Formula  Space group  Functional  Remark  Mixing enthalpy with respect to Fm3̄m TaC and Fm3̄m TaO [meV per atom]
COTa₂  P4/mmm  HSE  doubtful: it includes the strain energy of another functional's geometry  -65.57
CO₃Ta₄  Pm3̄m  HSE  doubtful: it includes the strain energy of another functional's geometry  -55.22